Compound  Space group  Method  Result
K2NaYCl6  P21/c  r2SCAN+rVV10  mean Bader basin volume (K) 21.3 Å³; mean Bader basin volume (Na) 8.9 Å³; mean Bader basin volume (Y) 13.7 Å³; mean Bader basin volume (Cl) 34.7 Å³
K3Ca2SnCl9  P-3m1, no. 164  r2SCAN+rVV10  mean Bader basin volume (K) 25.2 Å³; mean Bader basin volume (Ca) 12.4 Å³; mean Bader basin volume (Sn) 21.4 Å³; mean Bader basin volume (Cl) 36.5 Å³
V8W5  R-3m  r2SCAN  mean Bader basin volume (V) 11.4 Å³; mean Bader basin volume (W) 19.2 Å³
Ba3Pt3Zn2  Cmcm  r2SCAN  mean Bader basin volume (Ba) 27.7 Å³; mean Bader basin volume (Pt) 32.4 Å³; mean Bader basin volume (Zn) 18.6 Å³
Sr3UO6  P21/c  r2SCAN  mean Bader basin volume (Sr) 17.1 Å³; mean Bader basin volume (U) 14.1 Å³; mean Bader basin volume (O) 16.0 Å³
K2NaVI6  R-3, no. 148  r2SCAN+U+rVV10  mean Bader basin volume (K) 24.4 Å³; mean Bader basin volume (Na) 9.9 Å³; mean Bader basin volume (V) 11.7 Å³; mean Bader basin volume (I) 51.4 Å³
HfZrTiNi3PdAs4  Pm  r2SCAN  mean Bader basin volume (Hf) 13.3 Å³; mean Bader basin volume (Zr) 13.8 Å³; mean Bader basin volume (Ti) 10.6 Å³; mean Bader basin volume (Ni) 12.9 Å³; mean Bader basin volume (Pd) 17.8 Å³; mean Bader basin volume (As) 20.5 Å³
C8H8Br2N4O2Re  C2/c, no. 15  r2SCAN+rVV10  mean Bader basin volume (Re) 13.9 Å³; mean Bader basin volume (C) 10.3 Å³; mean Bader basin volume (O) 20.2 Å³; mean Bader basin volume (N) 13.2 Å³; mean Bader basin volume (H) 5.2 Å³; mean Bader basin volume (Br) 36.5 Å³
Ti3SiC  Cmcm, no. 63  r2SCAN  mean Bader basin volume (Ti) 10.5 Å³; mean Bader basin volume (Si) 22.8 Å³; mean Bader basin volume (C) 13.3 Å³
Ba2IrS  P2_1/m, no. 11  r2SCAN+rVV10  mean Bader basin volume (Ba) 28.2 Å³; mean Bader basin volume (Ir) 33.2 Å³; mean Bader basin volume (S) 34.2 Å³
MgRhZn6  P6/mmm, no. 191  r2SCAN  mean Bader basin volume (Mg) 5.8 Å³; mean Bader basin volume (Rh) 20.1 Å³; mean Bader basin volume (Zn) 15.4 Å³
CuTaF6  R-3, no. 148  r2SCAN  mean Bader basin volume (Cu) 11.7 Å³; mean Bader basin volume (Ta) 8.9 Å³; mean Bader basin volume (F) 15.1 Å³
Co2FeGa  P4/mmm  r2SCAN  mean Bader basin volume (Co) 11.9 Å³; mean Bader basin volume (Fe) 10.7 Å³; mean Bader basin volume (Ga) 12.0 Å³
LiFe(SeO3)2  I-42d, no. 122  r2SCAN+U  mean Bader basin volume (Li) 3.2 Å³; mean Bader basin volume (Fe) 7.6 Å³; mean Bader basin volume (Se) 17.2 Å³; mean Bader basin volume (O) 15.4 Å³
RbIrPbH6  P3m1, no. 156  r2SCAN  mean Bader basin volume (Rb) 27.7 Å³; mean Bader basin volume (Ir) 20.7 Å³; mean Bader basin volume (Pb) 28.3 Å³; mean Bader basin volume (H) 8.7 Å³
SrRuRhGe2  I-4m2, no. 119  r2SCAN  mean Bader basin volume (Sr) 18.0 Å³; mean Bader basin volume (Ru) 19.9 Å³; mean Bader basin volume (Rh) 20.0 Å³; mean Bader basin volume (Ge) 18.9 Å³
AlNS2Cl6  P21/m  r2SCAN+rVV10  mean Bader basin volume (Al) 4.5 Å³; mean Bader basin volume (N) 14.6 Å³; mean Bader basin volume (S) 19.6 Å³; mean Bader basin volume (Cl) 31.6 Å³
C12H9ClMnN8  P-1, no. 2  r2SCAN+rVV10  mean Bader basin volume (Mn) 10.3 Å³; mean Bader basin volume (C) 10.5 Å³; mean Bader basin volume (N) 14.1 Å³; mean Bader basin volume (H) 6.1 Å³; mean Bader basin volume (Cl) 29.8 Å³
RbAgB2Br8  R-3, no. 148  r2SCAN+rVV10  mean Bader basin volume (Rb) 27.9 Å³; mean Bader basin volume (Ag) 20.5 Å³; mean Bader basin volume (B) 4.5 Å³; mean Bader basin volume (Br) 33.5 Å³
MnIrO4  I4_1md, no. 109  r2SCAN+U  mean Bader basin volume (Mn) 7.0 Å³; mean Bader basin volume (Ir) 11.6 Å³; mean Bader basin volume (O) 10.6 Å³
U2O2IBr  P4mm, no. 99  r2SCAN+rVV10  mean Bader basin volume (U) 20.3 Å³; mean Bader basin volume (O) 12.0 Å³; mean Bader basin volume (I) 39.4 Å³; mean Bader basin volume (Br) 31.8 Å³
PdAu6In2  C2/m, no. 12  r2SCAN  mean Bader basin volume (Pd) 16.8 Å³; mean Bader basin volume (Au) 19.0 Å³; mean Bader basin volume (In) 15.4 Å³
K3La(PO4)2  P2_1/m, no. 11  r2SCAN  mean Bader basin volume (K) 18.2 Å³; mean Bader basin volume (La) 18.0 Å³; mean Bader basin volume (P) 2.8 Å³; mean Bader basin volume (O) 15.8 Å³
Pt3Ga2As  Cmcm, no. 63  r2SCAN  mean Bader basin volume (Pt) 20.4 Å³; mean Bader basin volume (Ga) 12.7 Å³; mean Bader basin volume (As) 16.1 Å³
CrRh6In5  Cmmm  r2SCAN  mean Bader basin volume (Cr) 11.2 Å³; mean Bader basin volume (Rh) 18.0 Å³; mean Bader basin volume (In) 14.7 Å³
Cu2FeAl  P4/mmm, no. 123  r2SCAN  mean Bader basin volume (Cu) 13.7 Å³; mean Bader basin volume (Fe) 13.8 Å³; mean Bader basin volume (Al) 7.1 Å³
La4Pd5Pt2  P2/m  r2SCAN  mean Bader basin volume (La) 20.9 Å³; mean Bader basin volume (Pd) 23.0 Å³; mean Bader basin volume (Pt) 24.7 Å³
CaAlCmO4  I4mm, no. 107  r2SCAN  mean Bader basin volume (Ca) 11.4 Å³; mean Bader basin volume (Al) 3.0 Å³; mean Bader basin volume (Cm) 16.3 Å³; mean Bader basin volume (O) 12.7 Å³
Cs2LiHgBr5  Cmc2_1, no. 36  r2SCAN+rVV10  mean Bader basin volume (Cs) 38.1 Å³; mean Bader basin volume (Li) 3.9 Å³; mean Bader basin volume (Hg) 22.2 Å³; mean Bader basin volume (Br) 41.4 Å³
C18H36F6N4NiO6S4  P-1  r2SCAN+rVV10  mean Bader basin volume (N) 8.8 Å³; mean Bader basin volume (H) 5.8 Å³; mean Bader basin volume (Ni) 12.1 Å³; mean Bader basin volume (C) 7.6 Å³; mean Bader basin volume (O) 17.6 Å³; mean Bader basin volume (S) 16.4 Å³
InIr2O6  P2_1/m, no. 11  r2SCAN  mean Bader basin volume (In) 11.6 Å³; mean Bader basin volume (Ir) 11.4 Å³; mean Bader basin volume (O) 11.5 Å³
Fe5IrPt2  I4/mmm, no. 139  r2SCAN  mean Bader basin volume (Fe) 10.5 Å³; mean Bader basin volume (Ir) 18.0 Å³; mean Bader basin volume (Pt) 18.6 Å³